Simulation summary

| compound | space group | case | functional | remark | result |
|---|---|---|---|---|---|
| RuDy₄Te | Pnma | - | r²SCAN | - | bulk modulus 62 GPa |
| In₇NiSi₄F₂₄ | P-42m | - | PBE0 | - | volume 18.8 Å³ per atom |
| AlAuLa | Pnma | - | r²SCAN | - | bulk modulus 67 GPa |
| Sn₂Rh₂Sc | Pmmn | - | r²SCAN | - | density 8.46 g/cm³; energy above competing phases 24 meV/atom; cohesive energy 5.03 eV/atom; states at Fermi level 0.31 per eV per atom |
| Ni3Pt | Pmmm | (031) surface | r²SCAN | - | surface energy 2.07 J/m² |
| Rh₃Te₄ (20-1) surface | C2/m | - | RPBE | - | adsorption energy of H by RPBE 0.24 eV; adsorption energy of OOH by RPBE 4.098 eV; adsorption energy of H less that of OOH by RPBE -3.86 eV |
| HgCu₂PbSeS₃ (110) surface | Cm | - | r²SCAN | - | surface energy 0.31 J/m² |
| V₃SrO₆ | Immm | - | HSE | - | theoretical band gap 1.19 eV |
| BaHgO2 | R-3m | - | r²SCAN+rVV10 | - | shear modulus 9 GPa; Young's modulus 25 GPa |
| Nb₂Si | I4/mcm | - | r²SCAN+rVV10 | - | theoretical band gap 0.00 eV |
| Mo₂La₅O₁₂ | C2/m | - | r²SCAN+rVV10 | the magnetic order is undecided | magnetic moment 0.05 μB per atom |
| VTiO₄ | C222₁ | - | HSE | - | largest atomic moment 0.76 μB; magnetisation 0.17 T; lead of parallel spins over the best other order 7 meV per magnetic atom |
| In₃Rh₄Mn (100) surface | P4/mmm | - | RPBE | - | adsorption energy of H by RPBE -0.54 eV; adsorption energy of OH by RPBE -0.04 eV; adsorption energy of H less that of OH by RPBE -0.50 eV |
| trinickel silicide | Pm-3m | Cᵢ | r²SCAN | - | change of the cell's net moment with one C atom added 0.00 μB |
| ZnPr₂BaO₅ | I4/mcm | - | HSE | - | formation energy -2.82 eV per atom |
| Ba8HfTi7O24 | I4mm | - | r²SCAN | - | energy of a vacancy of O in a face 5.78 eV |
| AlBa₂Ge₂ (110) surface | Immm | - | r²SCAN | - | work function 1.90 eV |
| rock salt calcium oxide | - | Sᵢ | the study of a defect (r²SCAN, against HSE06's band edges) | - | defect's formation energy in mid-gap, under the growth that favours it 5.18 eV; interstitial's formation energy in mid-gap, from its element 4.34 eV |
| CdIn2GeN4 | I-42m | Cd on In's site | the study of a defect (r²SCAN, against HSE06's band edges) | - | defect's formation energy in mid-gap, under the growth that favours it 2.40 eV |
| Ir₂Mn | Immm | - | r²SCAN | - | formation energy -0.23 eV per atom |
| cubic magnesium germanide | - | Li_Mg | a hydrogen-like model (on r²SCAN's band mass) | a hydrogen-like estimate | defect's acceptor level, above the valence-band top 0.02 eV; defect's deepest level, from the nearer band edge 0.02 eV |
| Cu2BeSiTe4 | I-4 | - | r²SCAN | - | magnetic moment 0.00 μB per atom |
| Ge₂SbTe₄ | C2/m | Seᵢ | r²SCAN+rVV10 | - | volume that one added Se atom takes up 67.6 Å³; change of the cell's net moment with one Se atom added 0.00 μB |
| BiAg₂KS₃ (01-1) surface | P-1 | - | r²SCAN+rVV10 | - | surface energy 0.45 J/m² |